DFT results

ordered Sn₀.₂Si₀.₈C in I4̄m2, No. 119, shear strain of +3.6% between the [100] and [001] directions | PBEsol+D3 | computed VBM–CBM gap 0.95 eV
PdNiSi in P-62m, +3% uniaxial strain along [0001] | DFT (PBEsol) (remark: doubtful) | E_strained − E_unstrained 2.411 meV/atom